DFT results

beryllium-doped Hf0.5Zr0.5O2, monoclinic P21/c polymorph, 3.12% cation-site substitution, 1.56% of O sites vacant as compensation (0% biaxial strain relative to the polar phase's (111) plane, lowest-energy orientation for this phase, one Zr16Hf15BeO63 SQS cell) was studied in r²SCAN+rVV10 (remark: the monoclinic phase is strongly distorted), where its cell volume per cation equals 35.12 Å^3 and its average in-plane normal stress, (σ_1 + σ_2)/2, tension positive equals 3.6 GPa.